First-principles data

At the r2SCAN on r2SCAN+rVV10 geometries level, a W atom (bonded to 5 Cl, and to O of the surface) of intact adsorbed WCl5 on (110) surface of molybdenum with a 2×1 superstructure of oxygen in threefold hollows at half-monolayer coverage (surface coverage 0.89 nm⁻²) (remark: partly dissociated, with a bond stretched by over 18%; at best metastable, as a reacted form is lower; may include a change of magnetic state) shows a final-state partial charge on W from Bader analysis, including the charge of the core hole of 1.75 e, a m_spin at the W site (core hole present) of -2.04 μB and an increase in the adsorbate's Bader electron population with the core hole (an overestimate of the charge transfer) of 1.11. At the r²SCAN level, tungsten interstitial in amorphous GeSe (charge +2 e, most stable site in each amorphous cell, cell-averaged) (remark: a learned potential made the glass; charge or spin leaves the guest in some cells; an electronic state is unsure) shows a Bader charge of W of 0.98 e and a total spin magnetic moment of 0.0 μB. At the r2SCAN on r2SCAN+rVV10 geometries level, a W atom (in Cl4W; bonded to 4 Cl, and to 4 Pd of the surface) of the adsorbed product of the step WCl5 → WCl4* + Cl* on bare Pd(111) (coverage 0.95 per nm²) (remark: the product may have lower forms) shows a Bader charge on W in the ground state of 1.78 e, a final-state partial charge on W from Bader analysis, including the charge of the core hole of 1.30 e and an increase in the adsorbate's Bader electron population with the core hole (an overestimate of the charge transfer) of 1.28. According to r2SCAN on r2SCAN+rVV10 geometries, a surface W atom (bonded to 10 W, and to 2 C of the adsorbate; 0.1 Å above the adsorbate-free surface's top heavy atom) beside intact adsorbed Ru(EtCp)2 on bare W(110) (coverage 0.88 per nm²) (remark: partly dissociated, with a bond stretched by over 18%) has a Bader charge on W in the ground state of 0.31 e. According to r²SCAN, an isolated W atom dissolved interstitially in a-C:H (H atomic fraction 36%) (charge 0 e, most stable site in each amorphous cell, cell-averaged) (remark: the glass is a bond-switching model; an electronic state is unsure) has a Bader charge of W of 1.50 e and a total spin magnetic moment of 0.0 μB. According to r2SCAN on r2SCAN+rVV10 geometries, a W atom (in C6O5W; bonded to 6 C) of reacted W(CO)6 (split into C6O5W (on Si and Ti) and O (on Si and Ti)) on TiSi₂(001) (Strukturbericht C54, clean surface) (surface coverage 0.64 nm⁻²) (remark: the thin slab distorts; the surface is metastable, as it has a lower form; other products may be lower) has a Bader charge on W in the ground state of 1.56 e, a final-state partial charge on W from Bader analysis, including the charge of the core hole of 1.27 e and an increase in the adsorbate's Bader electron population with the core hole (an overestimate of the charge transfer) of 0.65.